Simulation summary

HSE06 hybrid DFT gives Cr2PtAu5 (#139) a net magnetization of 1.2 Bohr magnetons per atom. PBEsol+SOC predicts that KErTe2 (#166) has a net magnetization of 0.7 Bohr magnetons per atom.